First-principles data

Formula & Space group & Method & Remark & Energy relative to the composition-weighted average of CaSnO3 and SrSnO3 in their Pm-3m forms [meV/atom] \\
\hline
SrCaSn2O6 & Fm-3m, no. 225 & B3LYP & doubtful: it includes the strain energy of another functional's geometry & 1.671 \\